Simulation summary

- BaLa2ZnO5 [I4/mcm], (102) surface: r2SCAN surface energy per unit area 1.0 J m⁻²
- orthorhombic Ir$_3$In$_6$Te [Fmm2, orthorhombic]: RPBE relative adsorption energy E$_{ad}$(O) − E$_{ad}$(CO) at the RPBE level 2.61 eV
- cubic Ca$_3$CdSe$_3$S [Pm$\bar{3}$m, cubic]: r2SCAN shear elastic modulus 35 GPa, elastic modulus 88 GPa
- tetragonal MgC$_2$ [P4$_2$/mnm, tetragonal]: HSE06 theoretical lowest direct bandgap 3.94 eV